First-principles data

crystal & symmetry & case & theory & result \\
\hline
SrPtCu4 & P-6m2 & Ni substituting for Cu (6-fold site), 1 in 24 & DFT (r2SCAN) & a 5.240 Å; c-axis lattice parameter 4.083 Å; average distance from the impurity site to the 6 nearest atoms 2.497 Å; relative change in mean atomic volume -0.348 % \\
CsCl-type ScPd & - & In substituting for Pd, sublattice concentration 1/16 & DFT (r2SCAN) & a 3.311 Å; average distance from the impurity site to the 8 nearest atoms 2.963 Å; relative change in mean atomic volume 1.476 % \\
Mg2AlTaN4 & Pmn2_1, No. 31 & - & DFT (r2SCAN) & a 6.573 Å; b lattice parameter 5.823 Å; c-axis lattice parameter 5.156 Å \\
Mg2B & P-3m1, No. 164 & C substituting for B, sublattice concentration 1/18 & DFT (r2SCAN) & a 3.123 Å; c-axis lattice parameter 11.13 Å; average distance from the impurity site to the 3 nearest atoms 1.738 Å; relative change in mean atomic volume -0.903 % \\
fergusonite lanthanum niobate & C2/c, No. 15 & Ru substituting for Nb, 25% Ru-doped & DFT (r2SCAN) & a 7.276 Å; b lattice parameter 11.53 Å; c-axis lattice parameter 5.159 Å; average distance from the impurity site to the 4 nearest atoms 1.856 Å; relative change in mean atomic volume -1.286 % \\
V2TaNb2C5 & C2/m, No. 12 & - & DFT-PBEsol & a 10.18 Å; b lattice parameter 3.067 Å; c-axis lattice parameter 7.506 Å \\
3R-copper aluminum oxide & - & W substituting for Cu, sublattice concentration 1/16 & DFT (r2SCAN) & a 2.846 Å; c-axis lattice parameter 17.09 Å; average distance from the impurity site to the 2 nearest atoms 2.053 Å; relative change in mean atomic volume 0.972 % \\
MgSc2Au & P4/mmm, No. 123 & Ag substituting for Mg, 25% Ag-doped & DFT (r2SCAN) & a 4.807 Å; c-axis lattice parameter 3.501 Å; average distance from the impurity site to the 14 nearest atoms 3.200 Å; relative change in mean atomic volume -0.630 % \\
chalcopyrite CuAlSe2 & I-42d & In substituting for Cu, 25% In & DFT (r2SCAN) & a 5.864 Å; c-axis lattice parameter 10.99 Å; average distance from the impurity site to the 4 nearest atoms 2.909 Å; relative change in mean atomic volume 9.264 % \\
SbSeO & - & two-dimensional structure & DFT-PBEsol & a 3.675 Å; b lattice parameter 14.60 Å; thickness between the outermost atoms 1.909 Å \\
Ba2PtPdGa6 & R-3m, No. 166 & Al substituting for Ga, sublattice concentration 1/18 & DFT (r2SCAN) & a 6.588 Å; c-axis lattice parameter 17.90 Å; average distance from the impurity site to the 6 nearest atoms 2.652 Å; relative change in mean atomic volume -0.035 % \\
Zr5Ru & P4/mmm & - & DFT (r2SCAN) & a 3.266 Å; c-axis lattice parameter 11.95 Å \\